## LaTa2O5N (P21)
r2SCAN results
B/G ratio: 1.96
longitudinal elastic wave velocity (v_l): 5.97 km/s
shear-wave speed c_s: 3.29 km/s
average speed of sound: 3.67 km/s
Θ_D: 463 K
κ_ph,min: 1.3 W/(m K)

## MnWO3 (R-3)
r2SCAN+U results
K_0: 163 GPa

## La2YTaO7 (Cmcm)
HSE06 results
theoretical band-gap energy: 5.00 eV

## mullite-type BiMn2O5
r2SCAN+U results
mean Bader charge on bismuth atoms: 2.04 e
mean Bader charge on manganese atoms: 1.91 e
mean Bader charge on oxygen atoms: -1.17 e

## La4BiAs2 (Cmcm)
r2SCAN+rVV10 results
total spin magnetic moment with spin-orbit coupling: 1.03 μB per formula unit

## CaBe2Ge2-type TbIr2Si2
r2SCAN results
elastic shear modulus: 71.8 GPa
Young's modulus: 192 GPa
negative ratio of transverse to axial strain: 0.34
mass density: 12 g/cc
bulk modulus (K): 195 GPa
universal elastic anisotropy index: 0.02

## Sc6SbO12 (R-3)
r2SCAN results
ħω_p: 0.87 eV
Fermi velocity v_F (rms): 0.88 ×10⁵ m/s
bulk resistivity × electron mean free path: 62.5 ×10⁻¹⁶ Ω m²
plasma frequency along the direction where it is lowest: 0.61 eV
largest principal plasma frequency: 0.98 eV
ρλ product along the best axis: 49.9 ×10⁻¹⁶ Ω m²

## La2Ir4AlSi3 (P-4m2)
r2SCAN results
remark: metallic, and in good metals electrons carry most of the heat
B/G ratio: 2.87
longitudinal elastic wave velocity (v_l): 4.80 km/s
shear-wave speed c_s: 2.34 km/s
average speed of sound: 2.63 km/s
Θ_D: 300 K
κ_ph,min: 0.77 W/(m K)

## C19H14FeNO3Re (P-1)
r2SCAN+rVV10 results
formation energy: -0.09 eV per atom

## CoPt2 (P-3m1)
r2SCAN results
ratio of absorption cross-section to particle volume for a small sphere suspended in water at wavelengths of 400 to 700 nm: 12 μm²/μm³
ratio of absorption cross-section to particle volume for a small sphere suspended in water at wavelengths of 700 to 1350 nm: 2.7 μm²/μm³

## Ti6BiSb (Amm2)
r2SCAN results
ρλ along the worst axis: 32.0 ×10⁻¹⁶ Ω m²

## Li2YCl5 (Cmcm)
r2SCAN+rVV10 results
hole effective mass along the c axis: 0.75 m_e
hole mass along the b-axis: 2.6 m_e
hole effective mass along the a axis: 12 m_e

## Hf2Ni2Zn (P4/mbm)
r2SCAN results
remark: metallic, and in good metals electrons carry most of the heat
B/G ratio: 2.83
longitudinal elastic wave velocity (v_l): 4.40 km/s
shear-wave speed c_s: 2.16 km/s
average speed of sound: 2.42 km/s
Θ_D: 289 K
κ_ph,min: 0.78 W/(m K)

## anorthite (CAS2) (P-1)
r2SCAN results
valence-band hole effective mass at an angle of 11° to a: 4.9 m_e
hole eff. mass (30° from ab-plane normal): 29 m_e
hole effective mass at 28° from the b axis: 46 m_e

## Ba2CaZn3 (Cmmm)
r2SCAN results
calcium electric field gradient (V_zz): 1.12 ×10²¹ V/m²
asymmetry parameter of the electric field gradient at Ca: 0.37
modulus of the calcium nuclear quadrupole coupling e²Qq/h: 1.11 MHz
highest pure quadrupole resonance frequency of calcium: 0.234 MHz

## CuMn3(PO4)4 (Pm)
r2SCAN+U results
shortest P–O distance: 1.50 Å
shortest Mn–O distance: 1.86 Å
shortest Cu–O distance: 1.89 Å